Task: estimate the r²SCAN+rVV10 result for the band of the C-H stretch of CH3 bonded to N (the higher in wavenumber of 2 such; 2 modes per cell) at the reacting site before the step NMe2* → NMe* + CH3* (earlier: NMe2 is adsorbed alone) on bare Ru(0001) (1.0 nm² cell).
Answer: mean bond length ⟨r⟩ of the stretching bonds 1.098 angstrom and Cartesian interatomic force constant along the bond 28.4 eV/Å²

Task: estimate the LAK on r²SCAN geometries result for an O atom (bonded to 3 In and 1 Zn; 3.17 Å from the defect) at an O vacancy (charge 0; the missing O was bonded to 2 In and 2 Zn; nearest metals In at 1.5 Å, Zn at 1.9 Å, Zn at 2.4 Å, In at 2.5 Å and Zn at 2.9 Å) in amorphous In-Zn-O with In:Zn = 1:2 (remark: such values missed their lab check; a learned potential made the glass; includes a lasting rearrangement of the glass).
Answer: electric quadrupole coupling constant C_Q of the O-17 nucleus -3.42 MHz

Q: What does HISS give for interstitial Ta in wurtzite GaN (P63mc) (net spin 1 μB at charge +4 and 0 μB at charge +3, in a metastable form at charge +3) (remark: the same atoms are lower as another defect; an unsure charge correction; this method missed its lab check)?
A: The trap level E_t − E_v (+4/+3) is 1.78 eV and the trap depth E_c − E_t (+4/+3) is 2.27 eV.

Task: estimate the LAK on r²SCAN geometries result for an In atom (bonded to 6 O and 1 H; to 6 O without the defect; 2.11 Å from the defect) at an O vacancy with one H 2.8 Å away (charge -1; as H on metal; the missing O was bonded to 3 In; the metals nearest to the vacant site are In at 1.6 Å, In at 1.8 Å, In at 2.3 Å, In at 3.2 Å and Ga at 3.6 Å) in amorphous InGaZnO_x (In/Ga/Zn molar ratio 3/1/1) (remark: such values missed their lab check, which had only other elements; a learned potential made the glass; it may ionize in a larger cell; metals trap two of the electrons, and in HSE06 such forms are almost never as stable as charge +1).
Answer: ¹¹⁵In quadrupole coupling C_Q (eQV_zz/h) 199 MHz

Q: What does PBEsol ΔSCF on r²SCAN+rVV10 geometries give for a surface Ni atom (bonded to 4 Si, and to C of the adsorbate; 0.3 Å above the adsorbate-free surface's top heavy atom; one of 2 alike) beside intact adsorbed dicobalt hexacarbonyl tert-butylacetylene on clean NiSi(010) surface (indexed in Pnma with b as the shortest axis) (coverage 0.44 × 10¹⁴ cm⁻²) (remark: its lab check passed, but had no case like this; the thin slab distorts; the surface is metastable, as it has a lower form; partly dissociated, with a bond stretched by over 18%; its calibration, in a metal, may not carry over; a bond of the surface opens)?
A: The binding energy of the Ni 2p3/2 photoemission line (zero at the Fermi level, calibrated using one measured line) is 853.22 eV.

Task: estimate the DFT (PBEsol) result for Hf0.5Zr0.5O2:Gd,Ti (P21/c monoclinic), Gd on 6.25% and Ti on 3.12% of cation sites, compensating vacancies on 1.56% of O sites (fully relaxed, single Zr15Hf14Gd2TiO63 SQS).
Answer: mean static k value at fixed strain 19.7, smallest principal value of ε_r^S (static) 16.7, intermediate principal static dielectric constant (strain-clamped) 20.2 and ε_max^S (static, largest principal value) 22.1

Q: What does r²SCAN+rVV10//rev-vdW-DF2 give for CH3OH on the Al-terminated (100) surface of NiAl (remark: the same calculation in rev-vdW-DF2 missed its lab check on binding energies)?
A: The Gibbs adsorption energy within the harmonic approximation at 200 °C and 10 Pa is 0.04 eV, the Gibbs adsorption energy within the harmonic approximation at 300 °C and 10 Pa is 0.27 eV and the Gibbs adsorption energy within the harmonic approximation at 400 °C and 10 Pa is 0.51 eV.

Q: What does HSE06 on r²SCAN+rVV10 geometries give for polar orthorhombic (Pca21) HfO2 with Ce on 12.5% of the cation sites (clamped to the polar phase's (111) plane at 0% biaxial strain, in its own lowest orientation, one quasi-random Hf28Ce4O64 cell) (remark: not checked against measurements)?
A: The offset of the highest occupied level from that of the polar Pca2_1 film, aligned at the anions is 0.00 eV and the CBO with respect to the polar Pca21 film, aligned at the anions is 0.00 eV.

Q: What does r²SCAN+rVV10 give for GaCl3 adsorbed on Si(111), with one H on each top Si atom (coverage 0.87 per nm², intact)?
A: The E_def(surface) is 0.06 eV, the adsorbate strain energy (distortion/interaction analysis) is 0.15 eV, the adsorbate-surface interaction energy relative to the deformed fragments is -0.77 eV, the non-local van der Waals contribution to the adsorption energy is -0.26 eV, the ΔZPVE upon adsorption is 0.01 eV and the maximum harmonic frequency of the adsorbate is 433 cm^-1.

Q: What does HISS + one-dimensional multiphonon theory with HSE06 coupling give for Ti on Hf's site in HfSiO4 (I41/amd) (net spin 1 μB at charge -1 and 2 μB at charge -2) (remark: the carrier changes its orbital on the way; from an extrapolated curve; the repulsion is overstated; such values missed their lab check badly, and real capture can be far faster)?
A: The direct non-radiative multiphonon capture cross-section for electrons at room temperature, defect initially in charge state -1 is 1.8e-19 cm².

Q: What does RPBE//r²SCAN+rVV10 give for the reaction AlMe3 → AlMe2* + Me* (dissociative adsorption) on tungsten (110) surface with half a monolayer of oxygen adsorbed in three-fold hollows in a (2×1) pattern (1.13 nm² supercell) (remark: not checked against measurements; a more strongly bound state lies off this path)?
A: The adsorption energy of the reactant before it reacts (negative values mean binding) is 0.18 eV.

Task: estimate the LAK on r²SCAN geometries result for an In atom (bonded to 6 O at 2.13 to 2.49 Å) in amorphous In-Ga-O with In:Ga = 3:1 (quenched, defect-free, sample ID 6) (remark: such values missed their lab check, which had only other elements; a learned potential made the glass).
Answer: ¹¹⁵In quadrupole coupling C_Q (eQV_zz/h) 239 MHz

Task: estimate the HSE06 ΔSCF on r²SCAN+rVV10 geometries result for a Co atom (in C5H5Co; bonded to 5 C, and to 3 O of the surface) of the adsorbed product of the step O-H* + CoCp2 → O-Co(C5H5)* + CpH on hydroxylated α-Al2O3(0001), with 15.3 bridging OH per nm² (coverage 0.73 per nm²) (remark: its lab check passed, but had no case like this; the program warned about the relaxation's electronic state; its calibration, in a metal, may not carry over; the product may have lower forms; less sure, as electrons probably drifted into a level that the hole pulls down; about the mean of a spin-split line; functionals disagree widely; less sure for a transition metal in a compound).
Answer: BE(Co 2p3/2) relative to E_vac of the surface prior to adsorption (single-line experimental calibration) 785.23 eV

Q: What does r²SCAN+rVV10 give for the reaction O-ZnMe* + O3 → O-Zn(OOOMe)* (oxidant's insertion; following O-H* + ZnMe2 → O-ZnMe* + CH4; the grafted Zn is bonded to one O of the surface) on hydroxylated (101) surface of α-cristobalite SiO2, 4.9 OH nm⁻², all single silanols (1.63 nm² supercell)?
A: The Bader charge of the reacting Zn atom at the transition state is 1.34 e and the Bader charge of the reacting C atom at the transition state is -0.11 e.

Q: What does r²SCAN with a full core hole give for an O atom (neighbours In at 2.09 Å (which has 4 O), In at 2.13 Å (4 O), In at 2.26 Å (6 O), In at 2.34 Å (6 O); 2.61 Å from the defect) at an O vacancy (charge +2; the missing O was bonded to 3 In and 1 Zn; nearest metals Zn at 2.5 Å, In at 2.6 Å, In at 2.7 Å, In at 2.7 Å and In at 3.0 Å) in amorphous In-Zn oxide (In:Zn = 5:1) (remark: such values missed their lab check; a learned potential made the glass)?
A: The defect-induced shift of the same atom's O K-edge onset is -0.39 eV and the shift in the center of gravity of the O K-edge absorption relative to the same atom without the defect is -0.16 eV.

Q: What does DD-r²SCAN give for the point defect N_O in cubic Sc2O3 (Ia-3) (net spin moment: 1 μB for charge 0, 0 μB for charge -1)?
A: The trap level E_t − E_v (0/-1) is 2.84 eV and the trap depth E_c − E_t (0/-1) is 3.87 eV.